First-principles data

| compound | functional | remark | result |
|---|---|---|---|
| β-Al0.75Ga1.25O3/β-Al0.5Ga1.5O3 on β-Al0.75Ga1.25O3(−201) | a dielectric-dependent hybrid with spin–orbit coupling | this method failed a lab check: barrier for holes | barrier height for holes going from β-Al0.75Ga1.25O3 to β-Al0.5Ga1.5O3 -0.0888 eV |
| KTaO3/PbHfxGe1−xO3 (x = 0.75) heterojunction, (001) orientation, at the in-plane lattice constant of PbHf0.75Ge0.25O3 | a dielectric-dependent hybrid with spin–orbit coupling | - | barrier height for holes going from KTaO3 to PbHf0.75Ge0.25O3 -0.801 eV; calculated E_g(KTaO3) 3.66 eV; calculated E_g(PbHf0.75Ge0.25O3) 3.19 eV |
| LaLuO3/Ba0.5Sr0.5Hf0.25Ti0.75O3 heterojunction, (001) orientation, at the in-plane lattice constant of YLuO3 | a dielectric-dependent hybrid with spin–orbit coupling | - | barrier height for holes going from LaLuO3 to Ba0.5Sr0.5Hf0.25Ti0.75O3 0.174 eV; calculated E_g(LaLuO3) 6.57 eV; calculated E_g(Ba0.5Sr0.5Hf0.25Ti0.75O3) 3.41 eV |
| CaxPb1−xHfO3 (x = 0.5)/PbSnO3 heterojunction, (001) orientation, at the in-plane lattice constant of Ba0.5Pb0.5HfO3 | a dielectric-dependent hybrid with spin–orbit coupling | - | barrier height for holes going from Ca0.5Pb0.5HfO3 to PbSnO3 0.447 eV; calculated E_g(Ca0.5Pb0.5HfO3) 4.44 eV; calculated E_g(PbSnO3) 2.95 eV |
| SrZrO3/PbZrxTi1−xO3 (x = 0.75) heterojunction, (001) orientation, at the in-plane lattice constant of CaZrO3 | a dielectric-dependent hybrid with spin–orbit coupling | - | barrier height for holes going from SrZrO3 to PbZr0.75Ti0.25O3 -1.39 eV; calculated E_g(SrZrO3) 5.87 eV; calculated E_g(PbZr0.75Ti0.25O3) 2.98 eV |
| ZnO/Mg0.1875Cd0.25Zn0.5625O heterojunction, (10−10) orientation, at the in-plane lattice constant of ZnO | HSE06 with spin–orbit coupling | this method failed a lab check: barrier for holes | barrier height for holes going from ZnO to Mg0.1875Cd0.25Zn0.5625O 0.142 eV |
| KTaO3/Sr0.5Ca0.5Sn0.25Ti0.75O3 on K0.5Ag0.5TaO3(001) | a dielectric-dependent hybrid with spin–orbit coupling | - | barrier height for holes going from KTaO3 to Sr0.5Ca0.5Sn0.25Ti0.75O3 -0.0637 eV; calculated E_g(KTaO3) 3.81 eV; calculated E_g(Sr0.5Ca0.5Sn0.25Ti0.75O3) 3.94 eV |
| AlxGa1−xN (x = 0.3125)/In0.0625Al0.4375Ga0.5N heterojunction, (0001) orientation, at the in-plane lattice constant of GaN | HSE06 with spin–orbit coupling | this method failed a lab check: barrier for holes | barrier height for holes going from Al0.3125Ga0.6875N to In0.0625Al0.4375Ga0.5N 0.0534 eV |